Compound  System  Theory  Remark  Result
hydroxyl-covered monoclinic HfO2(-111) with OH densities of 2.3 nm⁻² (terminal) and 2.3 nm⁻² (bridging)  Br atom (bonded to Hf of the surface; accepting 2 H bonds from O) of reacted HBr (split into Br (on Hf) and H (on O)), surface coverage 0.76 nm⁻²  r2SCAN on r2SCAN+rVV10 geometries  other products may be lower  atoms-in-molecules (AIM) charge on Br in the ground state -0.69 e; final-state Bader charge of Br, including the core-hole charge 0.06 e; adsorbate Bader electron gain in the core-hole state (overstates charge transfer) 0.25
amorphous Si3N4 with 4.3 NH2 and 4.3 NH per nm²  Br atom (bonded to Si of the surface; accepting an H bond from N) of reacted HfBr4 (split into Br3Hf (on N) and Br (on Si)), coverage 0.86 per nm²  r2SCAN on r2SCAN+rVV10 geometries  one small patch, and a learned potential made the glass; the surface is metastable, as it has a lower form; other products may be lower  atoms-in-molecules (AIM) charge on Br in the ground state -0.72 e; final-state Bader charge of Br, including the core-hole charge 0.04 e; adsorbate Bader electron gain in the core-hole state (overstates charge transfer) 0.21
Ir(111), with a quarter layer of O in fcc hollows (2×2)  Br atom (bonded to Br, and to Ir of the surface) of intact adsorbed Br2, coverage 0.98 per nm²  r2SCAN on r2SCAN+rVV10 geometries  at best metastable, as a reacted form is lower  atoms-in-molecules (AIM) charge on Br in the ground state 0.03 e; final-state Bader charge of Br, including the core-hole charge 0.23 e; adsorbate Bader electron gain in the core-hole state (overstates charge transfer) 0.93
gaseous indium tribromide (InBr3)  Br atom (bonded to In; one of 3 alike), single molecule in vacuum  r2SCAN on r2SCAN+rVV10 geometries  -  atoms-in-molecules (AIM) charge on Br in the ground state -0.46 e; final-state Bader charge of Br, including the core-hole charge 0.19 e
gaseous titanium tetrabromide (TiBr4)  Br atom (bonded to Ti; one of 4 alike), single molecule in vacuum  r2SCAN on r2SCAN+rVV10 geometries  -  atoms-in-molecules (AIM) charge on Br in the ground state -0.46 e; final-state Bader charge of Br, including the core-hole charge 0.16 e
clean Ru(0001) surface  Br atom (bonded to H, and to Ru of the surface) of intact adsorbed HBr, surface coverage 0.99 nm⁻²  r2SCAN on r2SCAN+rVV10 geometries  at best metastable, as a reacted form is lower  atoms-in-molecules (AIM) charge on Br in the ground state -0.10 e; final-state Bader charge of Br, including the core-hole charge 0.22 e; adsorbate Bader electron gain in the core-hole state (overstates charge transfer) 0.67
gaseous tantalum pentabromide (TaBr5)  Br atom (bonded to Ta; Br-Ta 2.42 Å; one of 3 alike), single molecule in vacuum  r2SCAN on r2SCAN+rVV10 geometries  -  atoms-in-molecules (AIM) charge on Br in the ground state -0.42 e; final-state Bader charge of Br, including the core-hole charge 0.16 e
clean NiSi(010) (Pnma setting, b the shortest axis)  Br atom (bonded to Si of the surface) of adsorbed atomic Br, surface coverage 0.89 nm⁻²  r2SCAN on r2SCAN+rVV10 geometries  the thin slab distorts; the surface is metastable, as it has a lower form  atoms-in-molecules (AIM) charge on Br in the ground state -0.68 e; final-state Bader charge of Br, including the core-hole charge -0.04 e; adsorbate Bader electron gain in the core-hole state (overstates charge transfer) 0.37
gaseous hydrogen bromide (HBr)  Br atom (bonded to H), single molecule in vacuum  r2SCAN on r2SCAN+rVV10 geometries  -  atoms-in-molecules (AIM) charge on Br in the ground state -0.15 e; final-state Bader charge of Br, including the core-hole charge 0.48 e
AlN(0001) with 75% NH2 and 25% NH3 on the top-layer Al sites  Br atom (no bond to the surface; accepting 3 H bonds from N) of reacted HBr (split into Br (with no bond to the surface) and H (on N)), surface coverage 1.00 nm⁻²  r2SCAN on r2SCAN+rVV10 geometries  the slab has an unscreened polarization field; other products may be lower  atoms-in-molecules (AIM) charge on Br in the ground state -0.76 e; final-state Bader charge of Br, including the core-hole charge 0.06 e; adsorbate Bader electron gain in the core-hole state (overstates charge transfer) 0.18
Br–Si(100)(2×1) with one Si–Br bond per dimer atom  surface Br atom (bonded to Si; level with the surface's top heavy atom; one of 8 alike)  r2SCAN on r2SCAN+rVV10 geometries  -  atoms-in-molecules (AIM) charge on Br in the ground state -0.65 e; final-state Bader charge of Br, including the core-hole charge 0.02 e
bare RuAl(110)  Br atom (bonded to Si, and to Ru of the surface; one of 2 alike) of intact adsorbed SiBr4, coverage 1.00 per nm²  r2SCAN on r2SCAN+rVV10 geometries  at best metastable, as a reacted form is lower  atoms-in-molecules (AIM) charge on Br in the ground state -0.61 e; final-state Bader charge of Br, including the core-hole charge -0.09 e; adsorbate Bader electron gain in the core-hole state (overstates charge transfer) 0.72
clean Cu(111) surface  Br atom (bonded to B, and to Cu of the surface; one of 3 alike) of intact adsorbed BBr3, surface coverage 1.14 nm⁻²  r2SCAN on r2SCAN+rVV10 geometries  at best metastable, as a reacted form is lower  atoms-in-molecules (AIM) charge on Br in the ground state -0.48 e; final-state Bader charge of Br, including the core-hole charge 0.02 e; adsorbate Bader electron gain in the core-hole state (overstates charge transfer) 0.61